Calculated properties

non-crystalline Fe-Zr-P (20 at.% Zr and 18 at.% P, balance Fe) by r²SCAN (remark: a learned potential made the glass) => density ρ 6.910 g/cm^3, mean coordination number ⟨r⟩ 12.0, average distance between bonded atoms 2.695 Å, formation energy relative to the pure elements -0.292 eV per atom